transition-state theory on optB88-vdW//r2SCAN+rVV10 (no better than guessing on published processes) gives the initial uptake of tricarbonyl(trimethylenemethane)ruthenium after the inhibitor butanal (100 Pa; a layer with a one-molecule gap in each cell wherever it stays) on Mo(110) (clean) vs. a-SiO<sub>2</sub> (4.1 OH nm⁻²) (gas-phase precursor at a pressure of 10 Pa) (remark: r2SCAN+rVV10 missed its lab check on sticking probabilities; first steps on ideal surfaces, not a film's selectivity; one patch of a glass that a learned potential made; the limits are for a further step that takes 1 s or no time; the reference surface relaxed to a lower form; the slab has a lower form; this approach missed its lab check on selectivity; uptake on Mo(110) is rough) a lower bound on the base-10 logarithm of the uptake rate on Mo(110) relative to SiO<sub>2</sub> at 250 °C of -16.1, a lower bound on the base-10 logarithm of the uptake rate on Mo(110) relative to SiO<sub>2</sub> at 350 °C of -13.7, an upper limit of log10 of the uptake rate on Mo(110) over that on SiO<sub>2</sub> at 250 °C of -13.9 and an upper limit of log10 of the uptake rate on Mo(110) over that on SiO<sub>2</sub> at 350 °C of -9.8.